First-principles data

At the r2SCAN+rVV10 with HSE06 band edges level, tetragonal Ba₂PbO₄ (001)/tetragonal Ba₂ZrO₄ (001) shows a VBO (Ba₂PbO₄ relative to Ba₂ZrO₄) of 0.0853 eV and a CBO (Ba₂PbO₄ relative to Ba₂ZrO₄) of -2.12 eV. At the r2SCAN+rVV10 with HSE06 band edges level, C2/m Sc2Si2O7(010) on F-43m CdTe(110) shows a VBO (Sc₂Si₂O₇ relative to CdTe) of -3.42 eV and a CBO (Sc₂Si₂O₇ relative to CdTe) of 1.67 eV. According to r2SCAN, Ca₄PbTi₃O₁₂ in P2₁ has a bulk modulus B0 of 156 GPa. At the r2SCAN+rVV10 with HSE06 band edges level, BeO (101̄0) with a Ni (001) overlayer shows an n-type Schottky barrier of 5.22 eV. At the r2SCAN+rVV10 with HSE06 band edges level, antifluorite K₂Te (110)/tetragonal AlGaAs₂ (100) [zincblende (110)] shows a VBO (K₂Te relative to AlGaAs₂) of -1.48 eV and a CBO (K₂Te relative to AlGaAs₂) of -0.446 eV. According to r2SCAN+rVV10 with HSE06 band edges, orthorhombic YGe (010) on a cubic C (111) substrate (remark: this method failed a lab check: a barrier's change between two metals on one substrate) has an n-type Schottky barrier of 4.26 eV and a p-type Schottky barrier of 1.04 eV. According to r2SCAN+rVV10, A15 Cr has a DFT (r2SCAN+rVV10) work of adhesion to the zinc (0001) surface of 3.86 J/m2 and a wetting ratio with the zinc (0001) surface calculated using r2SCAN with the rVV10 van der Waals correction of 3.24. At the HSE06 + spin-orbit coupling level, the ZnS₀.₅Te₀.₅/In₀.₁₂₅Al₀.₈₇₅P interface, strained to GaAs₀.₇₁P₀.₂₉ (110) (remark: this method failed a lab check: barrier for electrons) shows a CBO (In₀.₁₂₅Al₀.₈₇₅P relative to ZnS₀.₅Te₀.₅) of -0.496 eV. At the r2SCAN+rVV10 level, Fm-3m Ag(111) on P42/nmc HfO2(001) (remark: this method failed a lab check: work of separation) shows a work of separation per unit area of 0.680 J/m2. At the r2SCAN with HSE06 band edges level, Y3Ge5 on InAlP2(001) (remark: this method failed a lab check: a barrier's change between two contacts on one III–V crystal; this method failed a lab check: a barrier's change between two nitrides or other such compounds on Si or Ge) shows an n-type Schottky barrier of 1.16 eV and a p-type Schottky barrier of 1.07 eV. At the r2SCAN+rVV10 level, baddeleyite-structured HfO₂ (1̄11) with a Ta (110) overlayer (remark: this method failed a lab check: a work of adhesion's change between two substrates) shows an interface separation energy of 2.06 J/m2, a work of adhesion (lesser of the work of separation and twice the metal surface energy) of 2.06 J/m2 and an equilibrium contact angle of 106 deg. At the r2SCAN+rVV10 level, P21/m Ir4Si5(100) on R-3m RbSmO2(0001) shows a shortest interatomic distance across the interface of 3.44 Å and an interface dipole Δ of 3.05 eV. At the r2SCAN level, Hf₄Ga₂N (1 1 2) in P4/mmm shows a γ_surf of 1.8 J/m2. According to r2SCAN+rVV10 with HSE06 band edges, cubic KMgF₃ (100)/cubic BaTe (100) has a VBO (KMgF₃ relative to BaTe) of -5.36 eV and a CBO (KMgF₃ relative to BaTe) of 2.40 eV. At the r2SCAN+rVV10 with HSE06 band edges level, body-centered tetragonal In (101) on a trigonal AgScSe₂ (101̄0) substrate (remark: this method failed a lab check: a barrier's change between two metals on one substrate) shows an n-type Schottky barrier of 0.614 eV and a p-type Schottky barrier of 0.737 eV. At the r2SCAN+rVV10 with HSE06 band edges level, a MoSe₂/PdSe₂ heterobilayer (remark: this method failed a lab check: barrier for holes) shows a VBO (PdSe₂ relative to MoSe₂) of -0.328 eV. At the r2SCAN level, τ-Co₂₃B₆ shows a heat of formation of -0.1 eV/atom. At the r2SCAN+rVV10 level, P4mm BaTiO3(110) on I41/amd NbBO4(100) shows a work of separation per unit area of 1.87 J/m2, a shortest interatomic distance across the interface of 2.01 Å and an interface dipole Δ of -2.15 eV. According to r2SCAN, Sc₆Ga₂C in Fm3̄m has a bulk modulus B0 of 80 GPa. According to r2SCAN+rVV10 with HSE06 band edges, cubic CdSe (110)/tetragonal LaCuOSe (100) has a VBO (CdSe relative to LaCuOSe) of -1.06 eV and a CBO (CdSe relative to LaCuOSe) of -2.29 eV. According to r2SCAN+rVV10 with HSE06 band edges, cubic SrTl (100) on a cubic SrTiO₃ (100) substrate, fit 3 (remark: this method failed a lab check: a barrier's change between two metals on one substrate) has an n-type Schottky barrier of 0.0925 eV and a p-type Schottky barrier of 3.24 eV. At the r2SCAN+rVV10 level, hexagonal WC (101̄0) grown on fcc Pd (111) shows a work of separation per unit area of 4.60 J/m2, a shortest interatomic distance across the interface of 1.97 Å and a work function difference (WC minus Pd) of 0.307 eV. According to HSE06 + spin-orbit coupling, the InP/Hg₀.₁₈₇₅Zn₀.₈₁₂₅Se₀.₆₈₇₅Te₀.₃₁₂₅ interface, strained to InP (110) (remark: this method failed a lab check: barrier for electrons) has a CBO (Hg₀.₁₈₇₅Zn₀.₈₁₂₅Se₀.₆₈₇₅Te₀.₃₁₂₅ relative to InP) of 0.0632 eV. At the r2SCAN+rVV10 with HSE06 band edges level, a GeSe/WSi₂N₄ heterobilayer (remark: this method failed a lab check: barrier for holes) shows a VBO (WSi₂N₄ relative to GeSe) of -0.760 eV.